DFT results

1. CoNi2Cu4 intermetallic in Immm: r²SCAN density of states within about 0.4 eV of the Fermi level 0.739 states/eV per atom, spin polarisation near the Fermi level -51.43 %, largest spin moment on one atom 1.973 μB
2. TiPt4S4Se6 in P3m1, neutral native Ti interstitial, 45-atom cell: vdW-DF-cx density of states within about 0.4 eV of the Fermi level 0.372 states/eV per atom
3. LaAuBi2 in P4/nmm, Ba substituting for La, 1 in 8: HSE06 density of states within about 0.4 eV of the Fermi level 0.326 states/eV per atom
4. TiCu6Al6 intermetallic in C2/m, Ge substitutional on Al (site 2 of 3), 1 in 12: r²SCAN density of states within about 0.4 eV of the Fermi level 0.296 states/eV per atom
5. cobalt aluminum silicide Co2AlSi in Fm-3m: HSE06 density of states within about 0.4 eV of the Fermi level 0.216 states/eV per atom, spin polarisation near the Fermi level 23.13 %, largest spin moment on one atom 0.935 μB
6. Ta2WSe4Te2 in P3m1, S substituting for Te (site 1 of 2), 1 in 8: LDA (remark: doubtful: the cells may differ in a second way, such as a distortion that only some of them made, so their differences needn't come from the stated change) density of states within about 0.4 eV of the Fermi level 0.543 states/eV per atom
7. RhSn2 intermetallic in I4/mcm, Ag substitutional on Rh, 1 in 8: HSE06 density of states within about 0.4 eV of the Fermi level 0.305 states/eV per atom
8. Ni2CuAl3 in P21/m, neutral Cu-on-Ni antisite (site 2 of 2), 24-atom cell: HSE06 density of states within about 0.4 eV of the Fermi level 0.209 states/eV per atom
9. Ti6PtGe2 in P-62m, neutral Pt-on-Ti antisite (13-fold site), 27-atom cell: HSE06 density of states within about 0.4 eV of the Fermi level 0.647 states/eV per atom
10. Mg2Y2Ag3Au intermetallic in I4mm: r2SCAN+SOC density of states within about 0.4 eV of the Fermi level 0.513 states/eV per atom, energy of mixing from MgYAu2 and MgYAg2 in the P4/mmm structure -8.952 meV/atom
11. Nb5Si3 (pentaniobium trisilicide) in Fmmm, Ta substitutional on Nb (11-fold site), 1 in 20: r2SCAN+SOC density of states within about 0.4 eV of the Fermi level 0.389 states/eV per atom
12. barium nickel palladium phosphide Ba2Ni3PdP8 in P-4m2: HISS+SOC (remark: doubtful) density of states within about 0.4 eV of the Fermi level 0.220 states/eV per atom
13. scandium tungsten bismuth oxide Sc2WBiO8 in Cmmm: r²SCAN density of states within about 0.4 eV of the Fermi level 0.110 states/eV per atom
14. Au5Sn intermetallic in R32, Fe substitutional on Au (next to 9 Au and 3 Sn), 1 in 20: r²SCAN density of states within about 0.4 eV of the Fermi level 0.326 states/eV per atom, spin polarisation near the Fermi level -24.33 %, net spin moment of the cell 3.451 μB, largest spin moment on one atom 3.313 μB
15. Ru4Rh5 in I4/mmm, Pd substituting for Rh (next to 8 Rh and 4 Ru), 1 in 15: rVV10 density of states within about 0.4 eV of the Fermi level 1.018 states/eV per atom
16. scandium iridium cobalt boride ScIrCoB2 in I-4m2, neutral vacancy on the Ir sublattice, 25-atom cell: MS-B86bl (remark: doubtful: the average over energy may be far from the value at the Fermi level itself, and can even change the other way) density of states within about 0.4 eV of the Fermi level 0.474 states/eV per atom
17. Ca3La5Se8 in R-3m: r²SCAN density of states within about 0.4 eV of the Fermi level 0.463 states/eV per atom
18. Pb2TiNbO6 in Fm-3m: rVV10 density of states within about 0.4 eV of the Fermi level 0.282 states/eV per atom
19. barium scandium palladium antimonide Ba2ScPd4Sb3 in C222, La substitutional on Ba, 1 in 6: HSE06 density of states within about 0.4 eV of the Fermi level 0.419 states/eV per atom
20. ZrPt6Ag in P4/mmm, neutral Pt vacancy (next to 4 Ag and 8 Pt), 32-atom cell: HSE06 density of states within about 0.4 eV of the Fermi level 0.612 states/eV per atom
21. calcium copper selenide Ca4CuSe5 in Immm: r²SCAN density of states within about 0.4 eV of the Fermi level 0.412 states/eV per atom
22. scandium niobium carbide ScNbC2 in P63/mmc, La substitutional on Sc, 1 in 8: BLYP density of states within about 0.4 eV of the Fermi level 0.301 states/eV per atom
23. Hf2Ti3Rh intermetallic in R-3m: r²SCAN density of states within about 0.4 eV of the Fermi level 1.202 states/eV per atom
24. Mg4PdPtH8 in Cmmm: r²SCAN density of states within about 0.4 eV of the Fermi level 0.090 states/eV per atom, energy of mixing from Mg2PdH4 and Mg2PtH4 in the I4/mmm structure -0.873 meV/atom
25. ordered MnP0.5As0.5 in Pmn21, neutral antisite P on the Mn sublattice (site 2 of 2), 32-atom cell: GGA-PBEsol density of states within about 0.4 eV of the Fermi level 0.641 states/eV per atom, spin polarisation near the Fermi level -30.27 %, net spin moment of the cell 17.83 μB, largest spin moment on one atom 1.971 μB
26. Ba4Sn2Bi5 intermetallic in P2/m: GGA-PBEsol density of states within about 0.4 eV of the Fermi level 0.481 states/eV per atom
27. FeNi5B6 in Amm2, neutral Fe-on-Ni antisite (site 2 of 3), 36-atom cell: GGA-PBEsol density of states within about 0.4 eV of the Fermi level 0.406 states/eV per atom, spin polarisation near the Fermi level -9.13 %, net spin moment of the cell 2.883 μB, largest spin moment on one atom 0.785 μB
28. CaNiN in P42/mmc, Cu substituting for Ni, 1 in 8: r2SCAN+rVV10 density of states within about 0.4 eV of the Fermi level 0.386 states/eV per atom, spin polarisation near the Fermi level -15.32 %, largest spin moment on one atom 0.797 μB
29. hafnium tantalum platinum silicide Hf3TaPt4Si4 in Pm: GGA-PBEsol density of states within about 0.4 eV of the Fermi level 0.379 states/eV per atom, energy of mixing from HfPtSi and TaPtSi in the Pnma structure 3.487 meV/atom
30. Nb3Si2 in P4/mbm: LDA density of states within about 0.4 eV of the Fermi level 0.607 states/eV per atom
31. La6As2P3Se in P-1, neutral P vacancy (site 1 of 2), 36-atom cell: GGA-PBEsol density of states within about 0.4 eV of the Fermi level 0.354 states/eV per atom
32. HfGa2-type TiAl2, Ta substitutional on Ti, 1 in 8: MS1 density of states within about 0.4 eV of the Fermi level 0.434 states/eV per atom